Simulation summary

single Ti atom on unsupported pristine single-layer graphene at 4% equibiaxial tensile strain by r2SCAN+rVV10 (remark: not checked against measurements) => out-of-plane migration barrier through the layer from the landing site 5.58 eV
one Cu atom on free-standing monolayer InSe with one Se vacancy in the upper face by r2SCAN+rVV10 (remark: not checked against measurements; a trap on the path costs more to leave; from below, a trap on the path costs more to leave; leaving the opening costs more) => penetration barrier from above, relative to the landing site 0.78 eV, penetration barrier from below, relative to the landing site 0.47 eV
Na adatom on a free-standing 1T-HfS₂ monolayer containing a single top-layer S vacancy by rev-vdW-DF2 on r2SCAN+rVV10 geometries (remark: not checked against measurements) => penetration barrier from above, relative to the landing site 3.17 eV, penetration barrier from below, relative to the landing site 3.29 eV
one Cu atom on free-standing monolayer h-BN with a single B vacancy, at 4% biaxial tension by r2SCAN+rVV10 (remark: not checked against measurements; leaving the opening costs more) => out-of-plane migration barrier through the layer from the landing site 0.36 eV
Zr/1H-MoS₂ free-standing monolayer with two adjacent top-face S monovacancies (one Zr atom) by rev-vdW-DF2 on r2SCAN+rVV10 geometries (remark: not checked against measurements) => penetration barrier from above, relative to the landing site 4.02 eV, penetration barrier from below, relative to the landing site 0.99 eV
single Nb atom on suspended single-layer 1H-MoS₂ with one V_S in the top face by rev-vdW-DF2 on r2SCAN+rVV10 geometries (remark: not checked against measurements; from below, a trap on the path costs more to leave) => penetration barrier from above, relative to the landing site 4.18 eV, penetration barrier from below, relative to the landing site 1.47 eV
single Rh atom on unsupported graphene with one V_C point defect by rev-vdW-DF2 on r2SCAN+rVV10 geometries (remark: not checked against measurements; leaving the opening costs more) => out-of-plane migration barrier through the layer from the landing site 3.67 eV
Na adatom on a free-standing 1T-ZrS₂ monolayer containing a single top-layer S vacancy by RPBE on r2SCAN+rVV10 geometries (remark: not checked against measurements; a trap on the path costs more to leave) => penetration barrier from above, relative to the landing site 2.62 eV, penetration barrier from below, relative to the landing site 2.96 eV